DFT results

r2SCAN+rVV10 predicts that (benzene)(1,3-cyclohexadiene)ruthenium adsorbed on amorphous SiO2 with 4.1 F per nm² (coverage 0.69 per nm², intact) (remark: one small patch, and a learned potential made the glass; the surface is metastable, as it has a lower form) has a shortest nonbonded H···O distance between adsorbate H and surface O of 2.49 Å and a largest change in Ru-C bond length on adsorption of 0.011 Å.